{"formula": "Si diffusion along the Σ5 (001) twist grain boundary in bcc W", "xc": "DFT (PBEsol)", "remark": "the same calculation in r2SCAN missed its lab check", "segregation energy referenced to the solute's lowest-energy site in bulk W (negative values favor segregation) [eV]": -1.41}